DFT results

In3Al4As7 in R3m, no. 160; r²SCAN+rVV10+SOC; atomic volume 24.9 A^3/atom